DFT results

* CrAlSc2O6 (space group R3): r2SCAN+U shifted to the HSE06 gap ordinary-ray index of refraction at a wavelength of 589 nm 2.05, index of refraction along c at a wavelength of 589 nm 2.00
* CaLiNa2Cl5 (space group Cmc21): r2SCAN+rVV10 shifted to the HSE06 gap refractive index n along [100] at λ = 589 nm 1.66, RI at 589 nm (along b) 1.66, index of refraction along c at a wavelength of 589 nm 1.65
* V2MgO2F6 (space group P1): r2SCAN+U shifted to the HSE06 gap n (λ = 589 nm, E at 41° to b) 1.48, n (λ = 589 nm, E at 53° to b) 1.69, refractive index for 589 nm light polarised at an angle of 25° to the a-axis 1.84
* Li5SbSe4 (space group Immm): r2SCAN shifted to the HSE06 gap refractive index n along [100] at λ = 589 nm 3.28, RI at 589 nm (along b) 3.15, index of refraction along c at a wavelength of 589 nm 3.05
* CdGdCsTe3 (space group Cmcm): r2SCAN+rVV10 shifted to the HSE06 gap refractive index n along [100] at λ = 589 nm 2.87, RI at 589 nm (along b) 2.63, index of refraction along c at a wavelength of 589 nm 2.87
* PuLaBr5 (space group P21/m): r2SCAN+rVV10 shifted to the HSE06 gap n at 589 nm along the indicatrix axis 23° from the crystallographic c axis 1.82, RI at 589 nm (along b) 1.98, refractive index for 589 nm light polarised at an angle of 25° to the a-axis 2.03
* VTa2Sr3O9 (space group P-3m1): r2SCAN+U shifted to the HSE06 gap ordinary-ray index of refraction at a wavelength of 589 nm 3.49, index of refraction along c at a wavelength of 589 nm 4.22
* TlNpO2(CO3) (space group P63/mmc): r2SCAN shifted to the HSE06 gap ordinary-ray index of refraction at a wavelength of 589 nm 1.80, index of refraction along c at a wavelength of 589 nm 1.94
* LaMoO4F (space group C2/m): r2SCAN shifted to the HSE06 gap RI at 589 nm (along b) 1.79, refractive index n at 589 nm for polarisation normal to (100) 1.85, index of refraction along c at a wavelength of 589 nm 1.88
* scheelite-type erbium vanadate: r2SCAN shifted to the HSE06 gap ordinary-ray index of refraction at a wavelength of 589 nm 2.29, index of refraction along c at a wavelength of 589 nm 2.15
* ErO2H2Br (space group P21/m): r2SCAN+rVV10 shifted to the HSE06 gap n (λ = 589 nm, E nearly ⊥ bc) 1.86, RI at 589 nm (along b) 1.93, n at 589 nm along the indicatrix axis 5° from the crystallographic c axis 1.96
* Pt(PO4)(OH) (space group P-1): r2SCAN shifted to the HSE06 gap n (λ = 589 nm, E at 7° to b) 2.11, refractive index for 589 nm light polarised at an angle of 16° to the a-axis 2.18, n at 589 nm along the indicatrix axis 15° from the crystallographic c axis 2.22
* rhombohedral C60 polymer (carbon): r2SCAN+rVV10 shifted to the HSE06 gap ordinary-ray index of refraction at a wavelength of 589 nm 2.75, index of refraction along c at a wavelength of 589 nm 2.46 [measured: C (graphite, P63/mmc): refractive index = 2.515 (at 413 nm, in the basal plane), refractive index = 1.81 (at 546 nm, along c)]
* ULiKTe3 (space group Cmcm): r2SCAN+rVV10 shifted to the HSE06 gap refractive index n along [100] at λ = 589 nm 3.26, RI at 589 nm (along b) 2.60, index of refraction along c at a wavelength of 589 nm 3.84
* Zn2CdNa2O4 (space group C2/m): r2SCAN shifted to the HSE06 gap refractive index for 589 nm light polarised at an angle of 13° to the a-axis 1.89, RI at 589 nm (along b) 1.93, n at 589 nm along the indicatrix axis 49° from the crystallographic c axis 2.03
* HfEr2Na2S6 (space group C2/m): r2SCAN shifted to the HSE06 gap n(589 nm, E ⊥ ab) 2.27, refractive index n along [100] at λ = 589 nm 2.49, RI at 589 nm (along b) 2.51